DFT results

4H-SiC, W_C, 4H, neutral W_C(h), relaxed off-center, W_i–V_C-like / r2SCAN / interatomic distance between W and the closest of the silicon atoms neighboring it or its unrelaxed position: 2.21 angstrom / longitudinal spring constant between tungsten and its nearest silicon atom among the neighbors of its relaxed and initial positions: 22.9 eV/Å² / interatomic distance from W to each of its 2nd to 3rd nearest Si among the neighbours of W and of its original site: 2.23 angstrom / W–Si bond-stretching force constant k (2nd–3rd closest Si among the neighbours of W and of its original site): 18.9 eV/Å² / W–C distance for the 2 nearest C atoms among the neighbors of W and of its initial site: 2.35 angstrom / W–C bond-stretching force constant k (2 closest C among the neighbours of W and of its original site): 6.5 eV/Å²